* amorphous Si$_3$N$_4$ with surface densities of 4.3 NH$_2$ and 4.3 NH per nm², reaction N-H* + RuCp2 → N-Ru(C5H5)* + CpH (RuCp2 = bis(cyclopentadienyl)ruthenium) at a full inhibitor layer of acetic acid (bound by AcOH + NH2* → C2H3O2* + NH3; 4.3 per nm²), 1.16 nm² cell: ωB97M-V//r2SCAN+rVV10 (remark: not checked against measurements; its edge-sharing tetrahedra may be unusually reactive; one patch of a glass that a learned potential made; the slab has a lower form) transition-state energy (relative to the separated reactants) 2.76 eV, activation barrier (from the adsorbed state) 3.63 eV, shift of the transition-state energy by the inhibitor (inhibited less uninhibited surface, each at its best site) 0.64 eV, reaction energy (from the separated reactants to the adsorbed products) 1.67 eV, reaction energy (from the separated reactants to the separated products) 3.02 eV
* gaseous HfBr(NMe2)3⁻, doublet, anion of: bromotris(dimethylamido)hafnium: ωB97X-D3(BJ) (remark: the ion is at best metastable) Hf-Br distance 2.697 Å, shortest Hf-N distance (center to ligand) 2.070 Å, longest Hf-N distance (center to ligand) 2.106 Å, smallest Br-Hf-N angle 94 degrees, largest Br-Hf-N angle 159 degrees, smallest N-Hf-N angle 94 degrees
* monoclinic HfO$_2$ (#14), Ti$_{\mathrm{Hf}}$ center: r2SCAN (remark: the spin is unsure) unpaired electrons (charge 0) 0.0, unpaired electrons (charge -1) 1, unpaired electrons (charge -2) 2, local moment on the Ti atom (charge -1, in its PAW sphere) 0.88 μB, local moment on the Ti atom (charge -2, in its PAW sphere) 1.48 μB
* La/Nb co-doped tetragonal ZrO$_2$ (P42/nmc) with 12.5% La and 12.5% Nb on the cation sites, stress-free, one quasi-random Zr24La4Nb4O64 cell: r2SCAN+rVV10 (remark: not checked against measurements; the tetragonal cell is distorted, and is tetragonal only on average) mean optical permittivity 5.12
* alpha-quartz GeO$_2$ (#152), B$_{\mathrm{Ge}}$ center, charge +1, spin 1, about C1 symmetry, nucleus: O with 2 Ge at 1.73 to 1.75 Å, 4.74 Å from the atom with the most spin: PBEsol on HSE06 geometries (remark: a lower, rearranged state exists) isotropic ¹⁷O hyperfine coupling a 0.21 MHz, axial ¹⁷O hyperfine coupling b (A∥ = a + 2b) -3.31 MHz, quadrupole coupling eQVzz/h of ¹⁷O -7.72 MHz, net spin on the atom (in its Voronoi cell) 0.040 electrons
* H$_2$O* → OH* + H* on Ru(10$\bar{1}$5): r2SCAN+rVV10//rev-vdW-DF2 (remark: not checked against measurements) reaction energy (each species adsorbed separately) -0.91 eV
* an extra F atom in amorphous Mo2C, in one cell, at the most stable site, with nearby atoms Mo 2.11, Mo 2.12, Mo 2.19, Mo 2.26 Å away: r2SCAN (remark: a learned potential made the glass) Bader charge of F -0.79 e, rough partial volume of F 6.6 Å³, largest displacement of a host atom (one of Mo) 0.36 Å
* hexagonal La$_2$O$_3$, Y$_{\mathrm{La}}$ center, in the growth that favours it most, with chemical potentials relative to the elements of -0.51 eV for Y and 0 eV for La: r2SCAN with HSE06 band edges (remark: the defect may not keep this charge in a larger cell; not checked against measurements) formation energy with Fermi level at valence band top (charge -2) 10.95 eV
* bare bixbyite In2O3(111), reaction In* + 3 HCl(g) + TMEDA(g) → In vacancy holding 3 H + InCl3(TMEDA)(g) (TMEDA = tetramethylethylenediamine) at a top In atom (originally bonded to 5 O), 1.78 nm² cell: RPBE//r2SCAN+rVV10 (remark: not checked against measurements; the last uptake includes an O atom's return to its site) overall reaction energy per atom removed -2.48 eV
* otherwise H-terminated Si(001)-2×1, band of the bend of CH bonded to C and Si (the highest in wavenumber of 3 such; one mode per cell) at the reacting site after the step C2H2(g) → C2H2* (at the two atoms of one dimer (bare Si and bare Si)), 2.4 nm² cell: PBEsol (remark: not checked against measurements; the product may have lower forms; rough, from few k-points) infrared intensity (per cell, summed over both in-plane directions) 11 km/mol
* B3-type AlN with Yb at 4.17% cation-site occupancy, stress-free, one quasi-random Al46Yb2N48 cell: r2SCAN+rVV10 (remark: not checked against measurements) energy relative to the wurtzite phase 55.0 meV per formula unit
* a-InGaZnO$_4$, In atom (neighbours O at 2.09, 2.11, 2.17, 2.19 and 2.24 Å; nearest metal Ga at 2.93 Å; 2.75 Å from the defect) at interstitial H (charge 0; as H on metal; nearest metals Zn at 1.7 Å, Ga at 2.4 Å, In at 2.7 Å, Zn at 2.8 Å and Ga at 2.9 Å): HSE06 on r2SCAN geometries (remark: a learned potential made the glass; the structure isn't a minimum in HSE06; this form is never the stable one in HSE06) net s spin on the atom (in its PAW sphere) -0.002 electrons, net p spin on the atom (in its PAW sphere) -0.002 electrons, net d spin on the atom (in its PAW sphere) -0.001 electrons
* first intermediate in the aqueous cleavage of the Si-O bond of SiF3-OSi(OH)F2 (a cluster model of SiO2) by water, 3 further explicit waters, in pure water, associative path; at this point: adduct: B3LYP-D4/C-PCM Si-O distance (bond to the leaving group) 1.636 Å
* Mo(110), with half a layer of O in threefold hollows (2×1), O atom (bonded to C, and to Mo of the surface) of intact adsorbed CO2, coverage 0.89 per nm²: PBEsol ΔSCF on r2SCAN+rVV10 geometries core-level O 1s binding energy (from the Fermi level, calibrated to one measured line) 530.69 eV
* the aqueous conversion of [Sb(OH)5(H2O)] (octahedral, singlet) to [Sb(OH)5] (trigonal bipyramidal, singlet), balanced by liquid water: PBE0-D3(BJ)/SMD//B3LYP-D4 with no outer waters (remark: not checked against measurements) standard Gibbs energy change at 25 °C 10.1 kJ/mol
* near-interfacial Si-site C in the SiO$_2$/4H-SiC(1$\bar{1}$00) system, 2.8 Å into the 4H-SiC from interface 1, at a site bonded to 4 C: r2SCAN (remark: one site in one model; shallow levels aren't counted) stable charge across the gap of 4H-SiC 0.00 e
* BN (F-43m), Cl on N's site, charge +1, 1 unpaired electron, no free-carrier scattering, 1e20 defects/cm³: r2SCAN + T-matrix and Boltzmann transport (remark: this method missed its lab check on dopants that give free carriers; leaves out scattering by the defect's spin or reorientation) mean phonon-defect scattering rate from the mass change alone (3 THz) 0.069 ns⁻¹, mean phonon-defect scattering rate from the mass change alone (4 THz) 0.24 ns⁻¹, mean phonon-defect scattering rate from the mass change alone (6 THz) 1.5 ns⁻¹, mean phonon-defect scattering rate from the mass change alone (8 THz) 7.0 ns⁻¹, mean phonon-defect scattering rate from the mass change alone (12 THz) 99 ns⁻¹, mean phonon-defect scattering rate from the mass change alone (16 THz) 82 ns⁻¹
* TiAl (#123), coherent twin boundary with (111) as the twin plane, under 2% tensile biaxial strain in the plane: PBEsol on r2SCAN geometries (remark: not checked against measurements) fault energy 56.6 mJ/m²
* regular Al-O bond near the interface of Al2O3 on As-terminated In0.5Ga0.5As(001), 1.0 Å into the amorphous Al2O3 from interface 1, the upper As-terminated (001) face of In0.5Ga0.5As against Al2O3, total charge 0, reaction: Al-O + HF → Al-F + H-O: r2SCAN+rVV10 (remark: one path at one site in one model; the bonds that change differ from those named; not checked against measurements) energy of the initial state relative to the neutral site alone and HF in the gas -0.44 eV, energy of the transition state relative to the neutral site alone and HF in the gas 0.65 eV, energy of the final state relative to the neutral site alone and HF in the gas -0.19 eV
* phosphosilicate glass with one P to eight Si (modelled as Si32P4O74), one Ne atom, at one cell's lowest site, centred 2.96 Å from the nearest atom of the undisturbed glass, closest contact Ne to O 2.96 Å: r2SCAN+rVV10 (remark: not checked against measurements; the glass is a bond-switching model) solution energy (from the free gas, negative if bound) -0.15 eV, zero-point correction to the solution energy 0.01 eV
* Mo(CO)6 adsorbed on TiN(111), with a full layer of O in the places of the next N, and H on one O in three, coverage 1.08 per nm², intact: r2SCAN+rVV10 (remark: an idealized termination) deformation energy of the surface 0.01 eV, deformation energy of the adsorbate 0.01 eV, interaction energy of the deformed adsorbate and surface -0.53 eV, nonlocal dispersion term of the adsorption energy -0.32 eV
* In-Ga-Zn oxide (amorphous, 4:1:1 metal atomic ratio), O atom (of a hydroxyl; neighbours Zn at 2.05 Å (which has 4 O), In at 2.16 Å (6 O), In at 2.16 Å (6 O); H at 1.015 Å; 1.01 Å from the defect) at interstitial H (charge +1; as a hydroxyl; nearest metals Zn at 2.2 Å, Zn at 2.3 Å, In at 2.7 Å, In at 2.7 Å and In at 2.8 Å), 1 eV broadening, energy scale calibrated to ZnO's measured peak: r2SCAN with a full core hole (remark: not checked against measurements; a learned potential made the glass; includes a lasting rearrangement of the glass) peak cross-section of the O K-edge absorption (1st of 2 peaks) 1.10 Mb, peak cross-section of the O K-edge absorption (2nd of 2 peaks) 1.54 Mb
* Mg$_3$Hg (#194), r2SCAN structure: PBEsol + Boltzmann transport with a constant relaxation time (remark: the same calculation in r2SCAN missed its lab check on Hall coefficients for a constant mean free path; a component's sign depends on the scattering that is assumed) ordinary weak-field Hall coefficient at 295 K (negative if electron-like) (field along a) -3.21 ×10⁻¹⁰ m³/C, ordinary weak-field Hall coefficient at 295 K (negative if electron-like) (field along c) 1.70 ×10⁻¹⁰ m³/C, ordinary weak-field Hall coefficient at 295 K (negative if electron-like) (averaged over directions) -1.57 ×10⁻¹⁰ m³/C
* HfZrO$_4$ (#7), (C$_{\mathrm{O}}$ + F$_{\mathrm{O}}$) complex, an ordered alloy, in its lowest form at each charge: HSE06 (remark: not checked against measurements) lowest principal value of the elastic dipole (positive if it expands the crystal) (charge +1, Fermi level at the valence band top) 4.1 eV, middle principal value of the elastic dipole (positive if it expands the crystal) (charge +1, Fermi level at the valence band top) 10.9 eV, highest principal value of the elastic dipole (positive if it expands the crystal) (charge +1, Fermi level at the valence band top) 15.7 eV